Simulation summary

r2SCAN meta-GGA gives HgSe (Cmc2_1, #36) a highest zone-center phonon frequency of the computed cell of 174.5 cm⁻¹.